First-principles data

When Al8Mo3 (C2/m) (0.2 at.% excess Al, cell with β = 101°) is calculated with PBEsol + dilute-defect thermodynamics (remark: the same calculation in r2SCAN missed its lab check on diffusion in compounds; a lower path may exist), the effective activation energy for Mo vacancy-mediated diffusion along the a axis at 300 °C (formation + migration) is 4.54 eV, the Q_eff ∥ a (300 °C, Al antisite-vacancy pair, formation + migration) is 5.37 eV, the Q_eff ∥ a (300 °C, Mo antisite-vacancy pair, formation + migration) is 7.35 eV, the Q2V,eff (∥ a, 300 °C), E_f,2V + Em,2V is 5.91 eV and the Ea,eff(Mo_i, ∥a, 300 °C), formation plus migration is 7.49 eV.